Simulation summary

| Formula | Symmetry | Theory | Remark | WMoS4–NbMoS4 mixing energy (Pmmn endmembers as reference) [meV atom⁻¹] |
|---|---|---|---|---|
| NbWMo2S8 | Pmm2 | LDA | doubtful: it includes the strain energy of another functional's geometry | 1.569 |